Calculated properties

Cu2NiAlS4 in C2 by DFT-r2SCAN -> total magnetic moment per atom 0.0 μB per atom
Ca5(O2)(PO4)3 in P63/m by DFT-r2SCAN -> total magnetic moment per atom 0.0 μB per atom
VNi14Al in P4/mmm by DFT-r2SCAN -> total magnetic moment per atom 0.4 μB per atom
Cs3Ca2CuCl9 in C2/m by r2SCAN+rVV10 -> total magnetic moment per atom 0.1 μB per atom
Rb2PuZrTe4 in P2/m by r2SCAN+rVV10 -> total magnetic moment per atom 0.8 μB per atom
Ti3Zn in Pmmn by DFT-r2SCAN -> total magnetic moment per atom 0.0 μB per atom
ScPuI6 in C2/m by r2SCAN+rVV10 -> total magnetic moment per atom 0.0 μB per atom
Na2RhF8 in C2/m by DFT-r2SCAN -> total magnetic moment per atom 0.0 μB per atom
V2Ni9Ga in P4/mmm by DFT-r2SCAN -> total magnetic moment per atom 0.1 μB per atom
BaAg2PuCl8 in P-1 by r2SCAN+U -> total magnetic moment per atom 0.3 μB per atom
KSn2VF8 in P-1 by r2SCAN+U+rVV10 -> total magnetic moment per atom 0.2 μB per atom
Mn3Ni4Ga in I4/mmm by DFT-r2SCAN -> total magnetic moment per atom 1.8 μB per atom
CeBi2NpO8 in P-1 by DFT-r2SCAN -> total magnetic moment per atom 0.1 μB per atom
Rb3Li2NpCl9 in P-3m1 by r2SCAN+U -> total magnetic moment per atom 0.2 μB per atom
FeNbMo2Se8 in Pmm2 by r2SCAN+rVV10 -> total magnetic moment per atom 0.1 μB per atom
WMnAl2 in P4mm by DFT-r2SCAN -> total magnetic moment per atom 0.0 μB per atom
Sr6P3S in P21/c by r2SCAN+rVV10 -> total magnetic moment per atom 0.1 μB per atom
CsGdSe2 in R-3m by r2SCAN+rVV10 -> total magnetic moment per atom 0.0 μB per atom
CaCoZnP in P4/nmm by DFT-r2SCAN -> total magnetic moment per atom 0.1 μB per atom
Cs3Ti2Br9 in Cmc21 by r2SCAN+U+rVV10 -> total magnetic moment per atom 0.1 μB per atom
K2LiPuCl6 in P21/c by r2SCAN+U -> total magnetic moment per atom 0.5 μB per atom
Ta2Mn3Al in P63/mmc by DFT-r2SCAN -> total magnetic moment per atom 0.0 μB per atom
Cs2MgZn3F12 in R-3m by DFT-r2SCAN -> total magnetic moment per atom 0.1 μB per atom
Y2CoCu in P21/m by DFT-r2SCAN -> total magnetic moment per atom 0.0 μB per atom
Co4Ni15Pd in P4/mmm by DFT-r2SCAN -> total magnetic moment per atom 1.0 μB per atom
RbMnUSe3 in Cmcm by r2SCAN+rVV10 -> total magnetic moment per atom 0.3 μB per atom
MgMn2(BO3)2 in R3 by r2SCAN+U -> total magnetic moment per atom 0.0 μB per atom
Fe2MoAl in P4/mmm by DFT-r2SCAN -> total magnetic moment per atom 0.0 μB per atom
CoZn5 in Cm by DFT-r2SCAN -> total magnetic moment per atom 0.0 μB per atom
Ti2Mn2RuIrSi2 in P-4m2 by DFT-r2SCAN -> total magnetic moment per atom 0.1 μB per atom
Ni5(TeO3)4Cl2 in C2/c by r2SCAN+U+rVV10 -> total magnetic moment per atom 0.0 μB per atom
C14 TaCo2 by DFT-r2SCAN -> total magnetic moment per atom 1.1 μB per atom